Formula  Space group  Case  Functional  Remark  Result
monoclinic HfO2  P21/c  vacancy of O, charge -2, spin 1, on the O site with 4 Hf at a mean 2.20 Å, about C1 symmetry, nucleus: Hf with 6 O at 2.06 to 2.28 Å, 3.86 Å from the atom with the most spin  DD-PBE0 on HSE06 geometries  hardly checked against measurements for such a metal; the ground state is unsure; the orbital term is left out, and may be large; the isotropic part lacks core polarization  isotropic ¹⁷⁷Hf hyperfine coupling a 22.3 MHz; axial ¹⁷⁷Hf hyperfine coupling b (A∥ = a + 2b) 2.52 MHz
BN (boron nitride)  F$\bar{4}$3m  (O$_{\mathrm{N}}$–C$_{\mathrm{B}}$) defect complex, net charge 0 e  r2SCAN  -  Bader charge of N (mean over 3 atoms 2.0 Å from the defect's centre) -1.92 e; Bader charge of B (mean over 3 atoms 2.0 Å from the defect's centre) 2.24 e; Bader charge of N (mean over 2 atoms 2.7 Å from the defect's centre) -2.20 e; Bader charge of B (mean over 3 atoms 3.2 Å from the defect's centre) 2.20 e; Bader charge of N (mean over 3 atoms 3.3 Å from the defect's centre) -2.20 e
monoclinic gallium(III) oxide  -  Cd$_{\mathrm{Ga}}$ defect, 4i Wyckoff site, 6 O neighbours, mean distance 2.00 Å, chemical potentials set to the elemental phases  r²SCAN with HSE06 band edges  not checked against measurements  formation energy with Fermi level in mid gap 3.67 eV; most stable charge with Fermi level in mid gap -1 e
InGaZnO$_{4}$ in the amorphous phase  -  Ga atom (bonded to 4 O; 3.88 Å from the defect) at interstitial H (charge -1; as H on metal; nearest metals Zn at 1.7 Å, Zn at 1.7 Å, Ga at 2.8 Å, Zn at 3.4 Å and Ga at 3.5 Å)  r2SCAN  such values missed their lab check; a learned potential made the glass; usually not the lowest form at this charge; includes a lasting rearrangement of the glass  quadrupole coupling C_Q of ⁷¹Ga -11.3 MHz; field-gradient asymmetry η 0.62
gas-phase dissociative ionization e⁻ + NbO(OMe) → Nb(OMe)⁺ + O + 2 e⁻  -  -  ωB97M-V//ωB97X-D3(BJ)  not checked against measurements  thermochemical threshold energy at 0 K 13.48 eV
alpha-quartz germania  P3$_{1}$21  N$_{\mathrm{O}}$ defect, charge 0, spin 1/2, about C1 symmetry, nucleus: O with 2 Ge at 1.74 to 1.75 Å, 3.29 Å from the atom with the most spin  r²SCAN on HSE06 geometries  in a test radical the isotropic part was over 25% off the all-electron value  isotropic ¹⁷O hyperfine coupling a -3.80 MHz; axial ¹⁷O hyperfine coupling b (A∥ = a + 2b) -1.21 MHz
bare Si(100), with buckled dimers (p(2×2))  -  C atom (bonded to 3 H and N) of intact adsorbed HNEtMe, coverage 0.85 per nm²  r²SCAN on r²SCAN+rVV10 geometries  -  Bader charge of C (ground state) 0.29 e; Bader charge of C (with the core hole, counting its charge) -0.81 e; adsorbate's gain of Bader electrons with the core hole (which overstates the charge transfer) 0.21
nucleophilic cleavage of the Ge–H bond in Ge(GeH$_{3}$)F$_{2}$–H (a cluster model for Ge) by the F⁻ anion in aqueous media  -  3 added explicit waters, c(etchant) = 1 mol/L, along the associative path  PBE0-D3(BJ)/SMD//B3LYP-D4  this method missed its lab check; the change with temperature is unreliable; ωB97M-V's barriers for Ge and SiGe are far above those from measured etch rates  log10 of the Eyring rate per bond in s⁻¹ (80 °C, 1 mol/L of etchant) -8.9
Si$_{0.5}$Ge$_{0.5}$(100) 2×1 with a single F bonded to each dimer atom  -  etch step (*Ge)(*Si)SiF2 + F2(g) → (*Si)SiF3 + *GeF (F2 breaking the Si-Ge back bond; once the site has reacted with 1 F2), Si centre initially coordinated by F at 1.59 and 1.59 Å, Si at 2.34 Å and Ge at 2.38 Å, 1.22 nm² supercell  r²SCAN+rVV10  one random arrangement of the alloy  zero-point correction to the adsorption energy before reaction 0.02 eV; zero-point correction to the reaction energy (from the separated reactants to the product) 0.07 eV
zinc-blende cadmium sulphide  -  Mo$_{\mathrm{Cd}}$ defect  r²SCAN with HSE06 band edges  less sure for a partly filled d or f shell  transition level above valence band (+2/+1) 1.45 eV; transition level below conduction band (+2/+1) 0.66 eV
Al$_{3}$Zr (zirconium trialuminide)  Pm$\bar{3}$m  Zr$_{\mathrm{i}}$ defect  RPBE + transition-state theory with r²SCAN vibrations  the same calculation in r2SCAN missed its lab check on diffusion in compounds  log10 of the defect's own diffusion coefficient in cm²/s at 300 °C -17.1
amorphous mixed oxide of indium, gallium and zinc in the atomic proportions 1:3:2  -  Ga atom (bonded to 4 O; 1.91 Å from the defect) at an O vacancy (charge +2; the missing O was bonded to 3 Ga; nearest metals Ga at 1.9 Å, Ga at 1.9 Å, Ga at 2.4 Å, Zn at 2.7 Å and Zn at 3.1 Å)  HSE06 on r²SCAN geometries  such values missed their lab check; a learned potential made the glass  quadrupole coupling C_Q of ⁷¹Ga -27.5 MHz
aqueous conversion of [Hf(NH3)(OH)2(H2O)5]²⁺ (dodecahedral, singlet) to [Hf(NH3)(OH)2(H2O)4]²⁺ (pentagonal bipyramidal, singlet)  -  balanced with H2O(l)  LC-ωPBE-D3(BJ)/SMD//B3LYP-D4 with no outer waters  not checked against measurements  standard Gibbs energy change at 25 °C -20.8 kJ/mol
NiSi$_{2}$ (nickel disilicide)  Fm$\bar{3}$m  Mn$_{\mathrm{Ni}}$ defect  PBEsol  not checked against measurements  isotropic principal value of the elastic dipole (positive if it expands the crystal) -4.8 eV
vacancy of Pd in free-standing monolayer PdSe2 (pentagonal)  -  -  rev-vdW-DF2  such values missed their lab check  transition level above valence band (-1/-2) 2.05 eV; transition level below conduction band (-1/-2) -0.65 eV; transition level relative to the vacuum level (-1/-2) -3.55 eV
solid Zr2(C6H15NSi)2(NMe2)4 (C6H15NSi has SMILES CC(C)(C)[Si](C)(C)[N-2])  -  molecular crystal, space group P21/c, 2 formula units per primitive cell  r²SCAN+rVV10//rev-vdW-DF2  the same calculation in rev-vdW-DF2 missed its lab check on differences between like compounds; melting and decomposition are ignored; a very soft mode may overstate the entropy and pressure  log10 of the vapor pressure in Pa (25 °C) -7.5; log10 of the vapor pressure in Pa (100 °C) -1.9; log10 of the vapor pressure in Pa (150 °C) 0.7; log10 of the vapor pressure in Pa (200 °C) 2.7; sublimation temperature at a vapor pressure of 1 Torr 458 K
nitrided GeO2 on Ge(001)  -  Ge atom (bonded to 4 O at 1.72 to 1.75 Å; 5.0 Å into the amorphous GeO2 from the interface) in a stack  PBEsol ΔSCF on HSE06 geometries  atoms' shifts narrowly missed their lab check; one small model of the interface; includes this model's interface dipole  core-level Ge 2p binding-energy shift (relative to the mean line inside the Ge) 1.92 eV; initial-state part of the Ge 2p shift (relative to the mean line inside the Ge) 0.03 eV; final-state (screening) part of the Ge 2p shift (relative to the mean line inside the Ge) 1.89 eV
perovskite KNbO3  -  (001) film at +1% biaxial strain, space group Amm2, pseudocubic axes a ≤ b, single domain at 0 K and fixed strain  PBEsol  the same calculation in r2SCAN+rVV10 missed its lab check; functionals disagree over twofold along one direction; the cell is polar, so this may be a frozen ferroelectric's response  lowest principal static permittivity 21.4; middle principal static permittivity 31.6; highest principal static permittivity 380
gaseous Si(vinyl)Cl3⁺  -  doublet, cation of: trichloro(vinyl)silane  ωB97X-D3(BJ)  -  Hirshfeld charge on the Si atom 0.41 e; Hirshfeld charge on the vinyl ligand 0.53 e; least positive Hirshfeld charge on one Cl atom 0.01 e; most positive Hirshfeld charge on one Cl atom 0.04 e; Hirshfeld spin population on the Si atom 0.04; Hirshfeld spin population on the vinyl ligand 0.82
NH-covered Al/Rh-terminated RhAl(110)  -  in-plane cell area 1.01 nm²  optB88-vdW//rev-vdW-DF2  not checked against measurements; the surface itself rearranges  mean formation energy per adsorbate (8.9 per nm², against NH3(g) and H2(g)) -0.17 eV; mean formation energy per adsorbate (9.9 per nm², against NH3(g) and H2(g)) -0.10 eV; mean formation energy per adsorbate (11.9 per nm², against NH3(g) and H2(g)) 0.10 eV; mean formation energy per adsorbate (12.9 per nm², against NH3(g) and H2(g)) 0.23 eV
bixbyite In2O3  Ia-3  Ga on In's site next to a vacancy of In, charge 0, spin 1/2, on the In site with 6 O at a mean 2.19 Å and the In site with 6 O at a mean 2.19 Å, about C1 symmetry, nucleus: O with 1 O at 1.31 Å and 2 In at 2.44 to 2.47 Å, 1.31 Å from the atom with the most spin  r²SCAN on HSE06 geometries  -  net spin on the atom (in its Voronoi cell) 0.452 electrons
reaction C2* → 2 C* on Si-terminated hexagonal MoSi2(10-11)  -  -  harmonic transition-state theory on rev-vdW-DF2  this method missed its lab check on barriers; the surface itself rearranges; a lower path, on which other bonds change too, may exist  log10 of the forward rate constant in s⁻¹ (200 °C) -8.7; log10 of the forward rate constant in s⁻¹ (300 °C) -4.7; log10 of the forward rate constant in s⁻¹ (400 °C) -2.0; log10 of the backward rate constant in s⁻¹ (300 °C, per site at unit coverages) -10.1
In-doped SiGe (F-43m, 7.3×10²⁰ cm⁻³, 3.12% of Ge sites substituted)  -  long-range-ordered alloy, regularly spaced neutral dopants, constrained to the pristine r2SCAN cell, no SO coupling  TASK on r²SCAN geometries  the same calculation in HSE06 missed its lab check  theoretical change in the band gap on doping (between the host-like band edges) -0.118 eV
slab model of the orthorhombic Pca21 HfO$_{2}$ (001) surface (free-standing, 6 cation layers)  -  polar c axis, 1×2 supercell, 2 OH⁻ adsorbed on the positive surface and as many H⁺ on the negative, 2 Sc substituting for Hf and 1 O vacancy, all per 52 Å² cell, dopants in the central layers  r²SCAN on r²SCAN+rVV10 geometries  not checked against measurements  solution energy (taking up bixbyite Sc2O3 and giving off monoclinic HfO2) 0.036 eV per Sc
PtF$_{6}$(ad) + SiCl$_{3}$(ad) → PtF$_{5}$(ad) + SiCl$_{3}$F(ad) on PtSi(011) (Si termination, b < a < c)  -  -  rev-vdW-DF2  this method puts whole depositions too far uphill  reaction energy (each species adsorbed separately) -1.22 eV
clean Pt(110) surface after uptake of 9.2 Cl atoms/nm²  -  surface area of 0.87 nm² per cell  r²SCAN+rVV10  its electronic state is in doubt; r2SCAN+rVV10's magnetism here may be an artefact; this method missed its lab check on level shifts  work function 6.70 eV; change in work function from the unmodified surface 1.36 eV
gas-phase reaction WCl5 + Si(NH2)4 → W(NHSi(NH2)3)Cl4 + HCl  -  second reactant: a molecular model of an amino group; surface modeled: silicon nitride  r²SCAN-D4//ωB97X-D3(BJ) (ωB97X-V for some structures)  not checked against measurements; another of the model's groups binds in the highest saddle, which may lie too low; a far lower saddle may exist; strong spin-orbit coupling is left out  transition-state enthalpy at 298 K (relative to the separated reactants, doublet path, step 2 of 2) -49.0 kJ/mol
RuSi (ruthenium monosilicide)  Pm$\bar{3}$m  antiphase domain boundary on (110), shift vector 1/2[1$\bar{1}$1], laterally offset from the ideal fault structure  r2SCAN  this method missed its lab check  fault energy 262 mJ/m²
clean Mo(110) surface after uptake of 3.6 N atoms/nm²  -  surface area of 0.84 nm² per cell  r²SCAN+rVV10  -  number of broken back bonds in the cell 0.0
Si dangling bond (backed by three Si) near the interface of HfO2/SiO2 on Si(001) (model 2)  -  0.6 Å into the Si from interface 1, the upper (001) face of Si against SiO2, total charge 0, reaction: Si• + H2 → Si-H + H  HSE06 + transition-state theory with a kT/h prefactor  one path at one site in one model; this method missed its lab check  log10 of the zero-point-corrected forward rate per second (at 125 °C) 0.0; log10 of the zero-point-corrected forward rate per second (at 400 °C) 5.5
Ge (germanium)  Fd$\bar{3}$m  ordered Sn-for-Ge substitution (1 per 8 Ge sites), Ge$_{7}$Sn (P$\bar{4}$3m), uncharged cell, stretched in the [111] direction with all other strains free to relax  r2SCAN  -  true tensile stress (at 1% tensile strain) 1.35 GPa; true tensile stress (at 2.5% tensile strain) 3.19 GPa; true tensile stress (at 5% tensile strain) 5.99 GPa; true tensile stress (at 7.5% tensile strain) 8.41 GPa; true tensile stress (at 10% tensile strain) 10.3 GPa; true tensile stress (at 12.5% tensile strain) 11.9 GPa
amorphous mixed oxide of indium, gallium and zinc in the atomic proportions 4:2:3  -  O atom (bonded to 2 Ga and 1 Zn; to 1 In, 1 Ga and 1 Zn without the defect; 3.33 Å from the defect) at an O vacancy (charge +2; the missing O was bonded to 2 In, 1 Ga and 1 Zn; nearest metals Zn at 1.8 Å, Ga at 2.5 Å, In at 2.6 Å, In at 2.7 Å and Zn at 3.5 Å)  LAK on r²SCAN geometries  such values missed their lab check; a learned potential made the glass; the structure isn't a minimum in HSE06  quadrupole coupling C_Q of ¹⁷O 4.17 MHz